Calculated properties

When gaseous OsF4 (name: osmium tetrafluoride) is calculated with r2SCAN-D4//ωB97X-D3(BJ) (remark: not checked against measurements; a ground state's spin is unsure), the IP_vert is 11.04 eV, the adiabatic IE is 10.75 eV, the vertical first electron affinity is 3.65 eV and the electron affinity E(optimized neutral) − E(optimized anion) is 3.75 eV.
We ran HISS on Li on Zn's site next to a vacancy of In in InGaZnO4 [P2/m] (with its cations ordered, on the In site with 6 O neighbours at a mean 2.19 Å, net spin 2 μB at charge 0 and 1 μB at charge -1) (remark: the same atoms are lower as another defect; such values missed their lab check) and found that its lattice relaxation energy in charge state 0, starting from the relaxed structure of charge state -1 is 1.27 eV, its Huang–Rhys factor on the q = 0 potential energy surface, starting from the q = -1 structure is 40, its ħΩ (charge 0, 0/-1 configuration coordinate) is 28 meV, its lattice relaxation energy in charge state -1, starting from the relaxed structure of charge state 0 is 1.37 eV, its Huang–Rhys factor on the q = -1 potential energy surface, starting from the q = 0 structure is 38 and its ħΩ (charge -1, 0/-1 configuration coordinate) is 33 meV.
We ran LDA on tetragonal (P42/nmc) Hf0.5Zr0.5O2 with Y on 6.25% of the cation sites, Ge on 3.12% of the cation sites and compensating vacancies on 1.56% of the O sites (stress-free, one quasi-random Zr15Hf14Y2GeO63 cell) (remark: not checked against measurements) and found that its ⟨ε∞⟩ is 5.29.
When the gas-phase dissociative electron attachment e⁻ + GeMe3(O2CH) → GeMe3⁻ + O2CH is calculated with PBE0-D3(BJ)//ωB97X-D3(BJ) (remark: not checked against measurements), the thermodynamic threshold (T = 0 K) is 3.27 eV.
When the reaction CH3N* → CH2N* + H* on Ru(10-15) is calculated with harmonic transition-state theory on r2SCAN+rVV10//rev-vdW-DF2 (remark: the same calculation in rev-vdW-DF2 missed its lab check on barriers), the log10 k_fwd (s⁻¹) at 200 °C is 8.1, the log10 k_fwd (s⁻¹) at 300 °C is 8.9, the log10 k_fwd (s⁻¹) at 400 °C is 9.5 and the log10 of the site-normalized backward rate constant in s⁻¹ at unit coverages, 300 °C is 4.3.
We ran LAK on r2SCAN geometries on a Zn atom (bonded to 4 O at 1.93 to 2.17 Å) in amorphous oxide of Ga and Zn in the atomic ratio 1:2 (quenched structure 1, no defects) (remark: such values missed their lab check; a learned potential made the glass) and found that its QCC C_Q for Zn-67 is 36.3 MHz.
We ran r²SCAN on a freestanding [110]-oriented nanowire, 1.32 nm in diameter, of Ag [Fm-3m, #225] (23 atoms/cell) (remark: this method missed its lab check on elements' work functions) and found that its electron work function is 4.27 eV.
When HF-induced Si–H bond rupture in Si(OH)F2-H in aqueous media (3 additional explicit water molecules, 1 M etchant, associative pathway, not the lowest path found) is calculated with ωB97M-V/SMD//B3LYP-D4 (remark: this method missed its lab check), the ΔG‡ at 25 °C (maximum rise in G from the reactants or any prior minimum) is 70.0 kJ mol⁻¹.
When an In atom (bonded to 5 O; 3.75 Å from the defect) at an O vacancy holding one H (charge -1; as H on metal; the missing O was bonded to 4 Zn; nearest metals Zn at 1.5 Å, Zn at 1.7 Å, In at 2.1 Å, Zn at 2.7 Å and Zn at 3.3 Å) in In-Ga-Zn oxide (amorphous, 1:1:4 metal atomic ratio) is calculated with r²SCAN (remark: not checked against measurements; a learned potential made the glass; it may ionize in a larger cell; metals trap two of the electrons, and in HSE06 such forms are almost never as stable as charge +1; without the cell's charged background, about 0.2 eV higher per unit of positive charge; with the core hole its sign may differ), the In 1s binding energy shift in the initial-state approximation, relative to the In mean in the pristine film is -0.06 eV and the ΔEB(In 1s, initial state) with respect to the same site in the defect-free cell is -0.20 eV.
We ran ωB97M-V/SMD//B3LYP-D4 with no outer waters on aqueous [PdCl4]²⁻ (square planar, singlet) and found that its Wiberg index for the palladium–chlorine bond is 0.42.
When the reaction O-H* + HfCp(OMe)3 → O-Hf(OMe)3* + CpH (HfCp(OMe)3 = (cyclopentadienyl)trimethoxohafnium) at a full inhibitor layer of bis(dimethylamino)dimethylsilane (bound by SiMe2(NMe2)2 + H* → SiC4H12N* + C2H7N; 1.7 per nm²), less one molecule per cell, on amorphous HfO2 with 6.7 OH per nm² (1.19 nm² cell) is calculated with ωB97M-V//r2SCAN+rVV10 (remark: not checked against measurements; one patch of a glass that a learned potential made), the ΔEr for forming the adsorbed products from the non-interacting reactants is -1.56 eV and the reaction energy including product desorption, relative to the separated reactants is -0.82 eV.
We ran harmonic transition-state theory on rev-vdW-DF2 on hydrogen transfer from adsorbed COH to the Si-terminated (10-11) surface of hexagonal MoSi2 to form adsorbed CO (remark: this method missed its lab check on barriers) and found that its log10 k_fwd (s⁻¹) at 200 °C is 6.3, its log10 k_fwd (s⁻¹) at 300 °C is 7.5, its log10 k_fwd (s⁻¹) at 400 °C is 8.3 and its log10 of the site-normalized backward rate constant in s⁻¹ at unit coverages, 300 °C is -2.5.
We ran r²SCAN on an In atom (with a share of the trapped electrons; neighbours O at 2.14 and 2.43 Å; nearest metal Ga at 3.01 Å; 2.57 Å from the defect) at interstitial H (charge -1; as a hydroxyl; nearest metals Ga at 2.4 Å, Ga at 2.4 Å, In at 2.6 Å, In at 2.6 Å and Ga at 3.0 Å) in In-Ga-Zn oxide (amorphous, 1:3:2 metal atomic ratio) (remark: a learned potential made the glass; it may ionize in a larger cell; metals trap two of the electrons, and in HSE06 such forms are almost never as stable as charge +1) and found that its increase in s-electron count within the atomic sphere relative to the same atom without the defect is 0.47.
When one S atom captured by the Ni monovacancy in nickel silicide NiSi [Pnma, #62] (S adjacent to 4 Si and 1 Ni) is calculated with PBEsol on rescaled r2SCAN geometries (remark: not checked against measurements), the interstitial S–vacancy binding energy without zero-point correction (positive = attractive) is 2.01 eV and the energy released when the vacancy captures an interstitial S atom (positive if exothermic, with r²SCAN zero-point correction) is 2.01 eV.
When the dissociation of gaseous Mo(CO)4(PH3) into Mo(CO)3(PH3) and CO is calculated with r2SCAN-D4//ωB97X-D3(BJ) (remark: not checked against measurements), the bond dissociation energy at 0 K is 1.78 eV.
We ran r²SCAN on cadmium replacing copper at the intrinsic stacking fault on the (111) plane in Cu [Fm-3m, #225] (remark: not checked against measurements) and found that its E_seg at the site nearest the fault plane, negative for binding is -0.040 eV.
We ran r2SCAN+rVV10 on a gain peak (mostly the symmetric N-H stretch of weakly hydrogen-bonded NH2 bonded to Al) in the infrared difference spectrum (after less before, reacting groups only, field normal to the surface, 20 cm-1 line width) of the step N-H* + HfCl4 → N-HfCl3* + HCl on (10-10) surface of AlN with one NH2 group bonded to each outermost aluminum and one hydrogen atom to each outermost nitrogen (cell covering 0.9 square nanometres) (remark: not checked against measurements; noisy force constants; the product may have lower forms) and found that its IR intensity gain per cell, expressed as a single line of equal peak height is 11 km/mol.
When the homogeneous gas-phase protolytic reaction between MoCl4 and HCOOH producing Mo(HCOO)Cl3 and HCl is calculated with transition-state theory with Eckart tunneling on PW6B95-D3(BJ)//ωB97X-D3(BJ) (remark: the same calculation in ωB97M-V missed its lab check on rates), the log₁₀[k∞(100 °C)/(cm³ molec⁻¹ s⁻¹)] is -17.7, the log₁₀[k∞(200 °C)/(cm³ molec⁻¹ s⁻¹)] is -16.8, the log₁₀[k∞(300 °C)/(cm³ molec⁻¹ s⁻¹)] is -16.1 and the log₁₀[k∞(400 °C)/(cm³ molec⁻¹ s⁻¹)] is -15.6.
When the gas-phase dissociative ionization e⁻ + TaO(OMe)3 → Ta(OMe)3⁺ + O + 2 e⁻ is calculated with ωB97M-V//ωB97X-D3(BJ) (remark: not checked against measurements), the thermodynamic threshold (T = 0 K) is 13.56 eV.
When interstitially incorporated Rh in amorphous Si3N4 (in charge state +1, mean value across supercells) is calculated with r²SCAN (remark: a learned potential made the glass; the guest binds to a flaw of the glass in some cells), the q_Bader(Rh) at the starting point of migration is 0.22 e, the total spin magnetic moment at the initial NEB endpoint is 0 Bohr magnetons, the dNN(Rh) in the initial state of migration is 2.03 Å and the distortion energy of the amorphous matrix in the initial state of migration is 1.95 eV.
When an extra Na atom in amorphous In2O3 (Fermi level at mid-gap) is calculated with HSE06 on r2SCAN geometries (remark: not checked against measurements; a learned potential made the glass), the preferred charge state is 1 e.
When the reaction O-H* + Ru(tmm)(CO)3 → O-Ru(CO)3(tmm·H)* (Ru(tmm)(CO)3 = tricarbonyl(trimethylenemethane)ruthenium) at a full inhibitor layer of trimethoxy(propyl)silane (bound by Si(nPr)(OMe)3 + H* → SiC5H13O2* + CH4O; 2.8 per nm²), less one molecule per cell, on amorphous SiO2 with 4.1 OH per 100 Å² of surface (1.45 nm² slab cell, gas phase at 10 Pa) is calculated with transition-state theory on optB88-vdW//r2SCAN+rVV10 (remark: not checked against measurements; an unconfirmed saddle; one patch of a glass that a learned potential made; the product can fall back, so it assumes a further step that takes 1 s; the slab has a lower form; with estimated vibrations), the log10 of the net rate per site in s⁻¹ at 150 °C, ignoring competing reactions is -8.3, the log10 of the net rate per site in s⁻¹ at 250 °C, ignoring competing reactions is -9.5 and the log10 of the net rate per site in s⁻¹ at 350 °C, ignoring competing reactions is -10.2.
When H added to a Ga vacancy near the interface of amorphous Al2O3 on amorphous InGa3Zn2O8 (2.2 Å into the a-InGa3Zn2O8 from interface 1) is calculated with r²SCAN (remark: one site in one model; not checked against measurements), the binding energy with respect to atomic H (positive = exothermic binding) at EF = EV of amorphous InGa3Zn2O8 is 4.97 eV.
When substitutional Mn on the W site in freestanding 2H-WS2 monolayer is calculated with rev-vdW-DF2 (remark: its spin or shape changed in this method; not checked against measurements), the formation energy when neutral (from α-Mn and bcc W) is 1.81 eV.
We ran r2SCAN molecular dynamics on the recoil ejection of Cl from the surface of initially clean W(110) surface with Cl at a coverage of 10.6 × 10¹⁴ cm⁻² (outermost Cl atom with 1 Cl-W bond to the surface, 3.765 eV recoil along the outward surface normal, 0.85 nm² cell, 0 K, single trajectory) (remark: the fragment may still share charge with the slab where its flight was stopped) and found that its largest force drawing Cl back toward the surface is 1.66 eV/Å, its vertical rise Δz of Cl at maximum force is 0.49 Å, its polar angle of the outgoing velocity as the Cl comes free is 0 degrees, its tangential kinetic energy of the chlorine atom as it breaks free of the surface is 0.00 eV, its E_kin of the slab at the instant the ejected Cl clears the surface is 0.17 eV and its maximum atomic displacement in the slab as the Cl atom clears the surface is 0.19 Å.
When the etch step (*Si)Si(OH)3 + H2O(g) + H2O(g) → *SiH + H2O(g) + Si(OH)4(g) (H2O breaking the last Si-Si back bond, with a second H2O as the proton's relay; once the site has reacted with 2 H2O) on Si(111) surface with each topmost Si atom bonded to one H atom (computational cell spanning 1.15 nm² in the surface plane) is calculated with HSE06-D3(BJ)//r2SCAN+rVV10 (remark: its k-points omit Γ, so the gap may be too wide), the calculated pre-reaction bandgap of the thin slab with surface states is 1.93 eV, the highest occupied level of the slab relative to the vacuum level before reaction is -5.13 eV and the energy of the lowest unoccupied state of the initial slab, referenced to vacuum is -3.20 eV.
When the gas-phase reaction TiBr → Ti + Br is calculated with a collision-limit estimate on ωB97M(2)//PBE0-D3(BJ) (remark: not checked against measurements; a ground state's spin is unsure), the log10(k∞,max/s⁻¹) at 200 °C is -24.5, the log10(k∞,max/s⁻¹) at 300 °C is -17.7 and the log10(k∞,max/s⁻¹) at 400 °C is -12.9.
When magnesium-doped wurtzite ZnO (25% of cation sites) with dopants filling consecutive basal planes in turn (single-domain configuration, supercell of Zn36Mg12O48, σij = 0 for all components) is calculated with r²SCAN (remark: not checked against measurements), the elastic constant C11 is 209 GPa, the elastic constant C12 is 122 GPa, the elastic constant C13 is 107 GPa, the elastic constant C33 is 202 GPa and the elastic constant C44 is 42 GPa.
We ran PBEsol ΔSCF on r2SCAN geometries on the H_i–P_Si complex in Si2N2O [Cmc2_1, #36] (charge 0, atom: O with 1 P at 1.61 Å and 1 Si at 1.65 Å, 1.6 Å from the defect) (remark: such values missed their lab check) and found that its O 1s core-electron binding energy shift (ΔCEBE) relative to the pristine lattice is 0.16 eV.
We ran a collision-limit estimate on ωB97M-V//PBE0-D3(BJ) on the gas-phase reaction Ti(MeCp)H3 → Ti(MeCp)H2 + H (remark: not checked against measurements) and found that its log10(k∞,max/s⁻¹) at 200 °C is -7.9, its log10(k∞,max/s⁻¹) at 300 °C is -3.4 and its log10(k∞,max/s⁻¹) at 400 °C is -0.3.
We ran r²SCAN on the fcc Ir Σ9 (221)[1-10] symmetrical tilt grain boundary containing Al (substituted for Ir, areal solute concentration 4.51 atoms/nm²) and found that its nearest-neighbor Al-Ir distance (shortest) is 2.59 Å, its minimum Al-Al distance is 2.72 Å, its Q_Bader of solute Al is 2.26 e and its expansion normal to the boundary relative to the clean boundary is -0.03 Å.
When the reaction [C6H5N]H* + MoO2Cl2 → [C6H5N]MoO2Cl* + HCl at a full inhibitor layer of aniline (bound by aniline → C6H6N* + ½ H2; 2.0 per nm²) on bare Co(0001) slab (1.47 nm² slab cell, gas phase at 10 Pa) is calculated with transition-state theory on optB88-vdW//r2SCAN+rVV10 (remark: not checked against measurements; from a constrained structure, not a true saddle; the separated products may be too high; with estimated vibrations), the log10 of the net rate per site in s⁻¹ at 250 °C, ignoring competing reactions is 4.2, the log10 of the net rate per site in s⁻¹ at 400 °C, ignoring competing reactions is 4.1 and the log10 of the net rate per site in s⁻¹ at 550 °C, ignoring competing reactions is 3.8.